Calculated properties

Q: What does r²SCAN give for ordered Cr₅Sn₀.₅Ge₀.₅ (space group Cmmm) (1 + 1 superlattice)?
A: The mean Ge–neighbor distance (14 nearest neighbors) is 2.668 Å.

Q: What does PBEsol+DMFT give for intermetallic TaNbCo (space group P4/mbm) (1 + 1 superlattice)?
A: The largest long-lived d-shell local moment in the paramagnetic state is 0.088 μ_B, the largest instantaneous d-shell magnetic moment is 1.739 μ_B and the quasi-particle mass in units of the bare band mass is 1.121.

Q: What does HSE06 give for Mn2AlGa (space group P4/mmm)?
A: The total magnetic moment per atom is 1.7 μB per atom.

Task: estimate the EAM (force field) result for intermetallic FePdNi₂ (space group P4/mmm).
Answer: elastic constant C44 82.06 GPa, VRH Poisson's ratio 0.340, longitudinal wave speed c_L in a polycrystal 4.774 km/s, transverse acoustic velocity v_T in polycrystalline form 2.349 km/s and elastic-constant Debye temperature T_D 340.6 K